{"formula": "aluminium nitride (AlN)", "case": "sulfur-vacancy pair (S_N–V_Al), charge 0, spin 1, about Cs symmetry, nucleus: N with 3 Al at 1.88 to 1.89 Å, with the most spin, mean of 2 alike", "xc": "r2SCAN on HSE06 geometries", "remark": "in a test radical the isotropic part was over 25% off the all-electron value", "isotropic part of the nitrogen-14 hyperfine tensor [MHz]": 26.2, "¹⁴N dipolar HFCC A_dip (A∥ = A_iso + 2A_dip) [MHz]": 18.5}